Simulation summary

A C atom (in a molecule with no bond to the surface; bonded to H and 2 O) of intact adsorbed HCOOH on (101) surface of α-cristobalite SiO2 bearing 2.4 trimethylsiloxy and 2.4 OH groups per square nanometer (coverage 0.61 per nm²) was studied in r2SCAN ΔSCF on r2SCAN+rVV10 geometries (remark: not checked against measurements; one of several forms of this termination; at best metastable, as a reacted form is lower; less sure, as electrons probably drifted into a level that the hole pulls down), where its C 1s core-level shift relative to C bonded to H and 2 O in gas-phase HCOOH equals -1.35 eV and its final-state (screening) part of the C 1s shift (relative to C bonded to H and 2 O in gaseous HCOOH) equals -1.33 eV. A C atom (in C6H18N3Ti; bonded to 3 H and N; C-N 1.46 Å; one of 5 alike) of the adsorbed product of the step Ti(NMe2)4 → Ti(NMe2)3* + NMe2* on bare Ru(0001) (coverage 0.99 per nm²) was studied in r2SCAN ΔSCF on r2SCAN+rVV10 geometries (remark: not checked against measurements; the product may have lower forms), where its C 1s BE shift vs. C bonded to 3 H and N in Ti(NMe2)4(g) (adsorbate-free surface WF added) equals -0.40 eV, its initial-state part of the C 1s shift (relative to C bonded to 3 H and N in gaseous Ti(NMe2)4, after adding the adsorbate-free surface's work function) equals 1.94 eV and its final-state (screening) part of the C 1s shift (relative to C bonded to 3 H and N in gaseous Ti(NMe2)4, after adding the adsorbate-free surface's work function) equals -2.34 eV.